DFT results

the Ca-Pd-Ga compound CaPd5Ga2 in Immm was studied in r²SCAN, where its mean Bader charge on calcium atoms equals 1.46 e, its mean Bader charge on palladium atoms equals -0.48 e and its mean Bader charge on gallium atoms equals 0.47 e. the Cr-Mn-Ir compound CrMnIr2 in P4/mmm was studied in r²SCAN, where its enthalpy of formation equals -0.37 eV atom⁻¹. Within r²SCAN, the La-Co-In compound LaCoIn in C2/m is found to have an enthalpy of formation of -0.33 eV atom⁻¹. AgAuCd2 in Fm-3m was studied in r²SCAN, where its CIELAB lightness equals 84, its a* (CIELAB colour) equals 1, its CIELAB b* (+ yellow, − blue) equals -4 and its CIELAB chroma C* equals 4.